First-principles data

compound	symmetry	system	method	remark	result	expt.
monoclinic F<sub>2</sub>H<sub>3</sub>Na<sub>5</sub>	C2/m	-	PET-MAD-S 1.6 (machine-learned potential)	-	ΔE<sub>f</sub> -1.35 eV per atom	-
monoclinic ordered Zr<sub>1.5</sub>Ti<sub>1.5</sub>C<sub>2</sub>	C2	on the lattice of Zr3Mo3C4	GGA-PBEsol	-	calculated E<sub>g</sub> 0.00 eV	-
rhombohedral Ag<sub>2</sub>Mo	R-3m	-	GGA-PBEsol	-	frequency of the lowest Γ-point optical mode (negative values denote imaginary frequencies) 66.32 cm^-1	-
trigonal As<sub>2</sub>SSc<sub>3</sub>	P-3m1	-	MACE-MPA-0 (machine-learned potential)	-	elastic constant C<sub>44</sub> 74.45 GPa; Poisson's ratio (Voigt–Reuss–Hill average) 0.211; polycrystalline longitudinal sound velocity 6.079 km/s; polycrystalline shear wave velocity 3.680 km/s; Debye temperature from elastic constants 448.3 K	-
chalcopyrite As<sub>2</sub>GeZn	I-42d	-	GLLB-SC	-	calculated E<sub>g</sub> 0.42 eV	band gap 1.16 eV (thermal gap, extrapolated to 0 K, conductivity)
trigonal ordered Hg<sub>0.25</sub>Zn<sub>0.75</sub>S<sub>0.75</sub>Te<sub>0.25</sub>	P3m1	-	r2SCAN meta-GGA	doubtful: the gap is so narrow that the bands may be inverted	reciprocal of the direction-averaged inverse hole effective mass 0.241 m₀	-
trigonal ordered CdS<sub>0.8</sub>Te<sub>0.2</sub>	P3m1	-	CAM-B3LYP	-	calculated E<sub>g</sub> 3.23 eV	CdS0.8Te0.2 (alloy, wurtzite, P63mc): optical gap 2.0 eV (film, direct allowed transition, optical transmission)
monoclinic Ge<sub>2</sub>HgPb<sub>3</sub>Te<sub>6</sub>	C2/m	-	MACE-MPA-0 (machine-learned potential)	-	volume 31.5 A^3/atom	-
cubic CoGaHfMg	F-43m	-	revTPSS	-	volume 15.5 A^3/atom	-
BaMgAsBr	P4/nmm	+2% biaxial strain in the (110) plane	PET-OMAD-S (machine-learned potential)	-	volume 29.3 A^3/atom	-
tetragonal Br<sub>2</sub>Cl<sub>4</sub>Cs<sub>2</sub>Ge	I4/mmm	-	DFT-LDA	-	volume 28.3 A^3/atom	-
kesterite Cu<sub>2</sub>MgSe<sub>4</sub>Sn	-	-	SevenNet-0 (machine-learned potential)	-	volume 24.7 A^3/atom	-
rhombohedral N<sub>6</sub>Ta<sub>3</sub>TiZr<sub>2</sub>	R32	-	HSE03	-	volume 10.7 A^3/atom	-
two-layer pseudowollastonite (CaO<sub>3</sub>Si)	-	+1.2% uniaxial strain along [001]	GGA-PBEsol	-	frequency of the lowest Γ-point optical mode (negative values denote imaginary frequencies) 67.45 cm^-1; direction-averaged optical dielectric constant 2.911; n<sub>∞</sub> (orientational average) 1.706	unstrained CaO3Si (pseudowollastonite, C2/c): refractive index 1.611 (at 589 nm)
monoclinic ordered La<sub>3</sub>As<sub>1.5</sub>P<sub>0.5</sub>	Cm	+1.5% uniaxial strain along [100]	SevenNet-0 (machine-learned potential)	-	frequency of the lowest Γ-point optical mode (negative values denote imaginary frequencies) 52.00 cm^-1	-
orthorhombic Al<sub>2</sub>Ga<sub>2</sub>N<sub>3</sub>Sb	Cmm2	-	SCAN	-	density of states N(E) averaged over approximately E<sub>F</sub> ± 0.2 eV 0.301 states/eV per atom	-
MnCoS2	P-4m2	-	RPA@PBEsol	doubtful: it includes the strain energy of another functional's geometry	ΔE<sub>f</sub> -0.51 eV per atom	-
tetragonal Cs<sub>2</sub>IN<sub>3</sub>	P4/mbm	-	r2SCAN+D3(BJ)	-	low-frequency dielectric constant 5.9	-
FeGe2	I4/mcm	-0.8% uniaxial strain along [001]	r2SCAN+rVV10	-	magnetic moment per atom 0.55 μB/atom	-
tetragonal EuIO<sub>4</sub>Sb<sub>2</sub>	P4/mmm	-	GGA-PBEsol	without LO-TO splitting	highest-frequency Γ mode without LO–TO splitting 454 cm^-1	-
Mg2Pb2SnS5	R3m	at 1 GPa	HSE06 hybrid DFT	-	calculated lowest direct bandgap 1.196 eV	-
trigonal AlMoSi	P3<sub>2</sub>12	on the lattice of TaAlSi	GGA-PBEsol	-	density of states N(E) averaged over approximately E<sub>F</sub> ± 0.2 eV 0.586 states/eV per atom	-
trigonal BrH<sub>3</sub>Sr<sub>2</sub>	P-3m1	-	BLYP	-	Debye temperature from elastic constants 266.8 K	-
tetragonal Al<sub>2</sub>CuGaLa	I4mm	-	rMS-RPBEl	-	volume 19.4 A^3/atom	-